crystal  symmetry  system  theory  remark  result
the aqueous cleavage of the Si-N bond of Si(NH2)3-NH2 (a cluster model of silicon nitride) by water (helped by F⁻)  -  3 further explicit waters, etchant at 1 mol/L, associative path  B3LYP-D4/C-PCM  this method missed its lab check; ωB97M-V's Si-N barriers are far below those from measured etch rates  Gibbs energy rise at 25 °C (between the two points that set ωB97M-V's barrier) 89.1 kJ/mol
zinc-blende InAs  F-43m  Ge on As's site, charge -1  DFT-r2SCAN  the host's gap nearly or wholly closes in this functional  stretching force constant between Ge and In (the 4 nearest In) 6.6 eV/Å²
amorphous InGaZnO4  -  O atom (bonded to 2 Ga and 1 Zn; 3.94 Å from the defect) at an O vacancy (charge 0; the missing O was bonded to 3 In and 1 Zn; nearest metals In at 1.5 Å, In at 2.0 Å, In at 2.4 Å, Zn at 2.5 Å and Zn at 3.1 Å)  DFT-r2SCAN  not checked against measurements; a learned potential made the glass; with the core hole its sign may differ  initial-state O 1s binding-energy shift (relative to its element's mean in the defect-free film) -0.60 eV; initial-state O 1s binding-energy shift (relative to the same atom without the defect) -0.01 eV
gaseous InHBr  -  name: bromohydridoindium  binary-encounter-Bethe (BEB) theory on Hartree-Fock orbitals with an ωB97M-V threshold  not checked against measurements  total electron-impact ionization cross section at 10 eV 0.260 Å²; total electron-impact ionization cross section at 12 eV 0.885 Å²; total electron-impact ionization cross section at 15 eV 2.43 Å²; total electron-impact ionization cross section at 20 eV 4.63 Å²; total electron-impact ionization cross section at 30 eV 6.96 Å²; total electron-impact ionization cross section at 50 eV 8.63 Å²
monoclinic HfO2  P2_1/c  H in an interstitial position complexed with H in an interstitial position (H_i–H_i), net magnetization 1 μB (q = -1), 0 μB (q = -2), metastable geometry for q = -1  DD-r²SCAN  one charge is never the lowest (negative U); it has rearranged away from the named sites; the pair isn't bound at some charges; such values missed their lab check  vertical emission energy if radiative (electron capture at charge -1) 1.19 eV; vertical photoionization energy (electron release from charge -2) 4.97 eV
polar orthorhombic (Pca21) HfO2 with Y on 12.5% of the cation sites and compensating vacancies on 3.12% of the O sites  -  stress-free, single Hf28Y4O62 special quasirandom structure, collective polarization reversal through the Pbcm intermediate with oxygen crossing the cation planes  r²SCAN+rVV10  this method missed its lab check; real films switch at far lower fields  intrinsic coercive field from the path's steepest slope (forward) 22.7 MV/cm; intrinsic coercive field from the path's steepest slope (backward) 29.8 MV/cm
the gas-phase dissociative electron attachment e⁻ + GeCl(NH2)2 → Ge(NH2)2 + Cl⁻  -  -  CCSD(T)//ωB97X-D3(BJ)  not checked against measurements  thermochemical threshold energy at 0 K -1.56 eV
aqueous conversion of [Ni(NO3)2(H2O)4] (octahedral, triplet, ligand bound by 2 O) to [Ni(NO3)2(H2O)3] (octahedral, triplet, ligand bound by 3 O)  -  balanced by liquid water; ligand, in any protonation state: nitrate  ωB97M-V/SMD//B3LYP-D4 with no outer waters  not checked against measurements  standard Gibbs energy change at 25 °C 3.8 kJ/mol
aqueous cleavage of the Si-O bond of Si(OSi(OH)3)2(OH)-OSi(OH)3 (a cluster model of SiO2) by HF with H3O⁺  -  explicit solvation by 3 extra waters, 1 molar etchant in preassociated form, associative channel  LC-ωPBE-D3(BJ)/SMD//B3LYP-D4  this method missed its lab check  Gibbs energy of the reactant complex relative to the separated reactants (25 °C) 25.9 kJ/mol; Gibbs energy of the first transition state relative to the separated reactants (Si-F forms and H transfer, 25 °C) 68.7 kJ/mol; Gibbs energy of the intermediate relative to the separated reactants (adduct, 25 °C) 54.5 kJ/mol; Gibbs energy of the second transition state relative to the separated reactants (Si-O breaks and H transfer, 25 °C) 59.7 kJ/mol; Gibbs energy of the product complex relative to the separated reactants (25 °C) 23.8 kJ/mol
clean TiN(100)  -  C atom (bonded to 3 H and Al; one of 2 alike) of intact adsorbed AlMe2(OiPr), coverage = 0.86/nm2  RPBE ΔSCF on r²SCAN+rVV10 geometries  its lab check passed, but had no case like this; the hole is probably overscreened in this small cell  core-level C 1s binding energy (from the Fermi level, calibrated to one measured line) 284.56 eV
the aqueous oxidation of the Ge-Si bond of Ge(SiH3)(OH)2-SiH3 (a cluster model of SiGe) by H2O2 with HCl  -  3 further explicit waters, etchant at 1 mol/L, its parts already together, multistep oxidation  r²SCAN-D4/SMD//B3LYP-D4  this method missed its lab check; the change with temperature is unreliable; ωB97M-V's barriers for Ge and SiGe are far above those from measured etch rates  log10 of the Eyring rate per bond in s⁻¹ (80 °C, 1 mol/L of preassociated etchant) 0.7
amorphous mixed oxide of indium, gallium and zinc in the atomic proportions 2:1:1  -  O atom (neighbours Ga at 1.84 Å (which has 4 O), Zn at 2.01 Å (4 O), In at 2.10 Å (5 O); 2.46 Å from the defect) at an O vacancy (charge +2; the missing O was bonded to 2 In and 1 Zn; nearest metals In at 2.2 Å, Zn at 2.4 Å, In at 2.4 Å, In at 3.1 Å and Zn at 3.2 Å), broadening of 1 eV, energy axis shifted so the ZnO peak matches experiment  LAK with a full core hole on r²SCAN geometries  not checked against measurements; a learned potential made the glass  peak cross-section of the O K-edge absorption (1st of 3 peaks) 1.06 Mb; peak cross-section of the O K-edge absorption (2nd of 3 peaks) 0.48 Mb; peak cross-section of the O K-edge absorption (3rd of 3 peaks) 0.40 Mb
(2×1)-reconstructed Si(100) carrying one H on every dimer atom  -  etch step (*Si)2(*SiH)SiF + H2O2(g) → (*Si)(*SiH)SiF(OH) + *Si(OH) (H2O2 breaking the Si-Si back bond), 1.18 nm^2 surface supercell  RPBE//r²SCAN+rVV10  not checked against measurements  adsorption energy before reaction (negative if bound) 0.10 eV; reaction energy (from the separated reactants to the product) -3.45 eV
reaction Cu(P(CH3)3)Cp(g) + 9/2 [AlH(CH3)2]2(g) → CuAl2(s) + AlCp(g) + 6 Al(CH3)3(g) + P(CH3)3(g) + 9/2 H2(g)  -  -  rev-vdW-DF2  this method missed its lab check, putting depositions too far uphill  electronic reaction energy 2.77 eV; reaction free energy with each gas at 1 bar (200 °C) -2.29 eV; reaction free energy with each gas at 1 bar (300 °C) -3.25 eV; reaction free energy with each gas at 1 bar (400 °C) -4.21 eV
bare Ni(100) following nitrogen adsorption, 12.5 × 10¹⁴ cm⁻² N added  -  reaction 1/2 N2(g) → N(surface), 0.96 nm^2 surface supercell  rev-vdW-DF2//r²SCAN+rVV10  r2SCAN+rVV10 missed its lab check; a lower structure may exist; a rebuilt layer, which a real surface needn't reach; its electronic state is in doubt; the slab may be too thin  mean reaction energy (from zero up to this coverage) -0.52 eV; mean reaction energy (from 8.3 per nm² up to this coverage) 0.25 eV
acetic acid adsorbed on Co(0001), with a full layer of H in fcc hollows  -  1.19 intact molecules per nm²  r²SCAN+rVV10  -  shortest nonbonded distance from adsorbate O to surface Co 3.36 Å; largest change in C-H bond length on adsorption 0.006 Å; largest change in C-O bond length on adsorption 0.004 Å; largest change in O-H bond length on adsorption 0.002 Å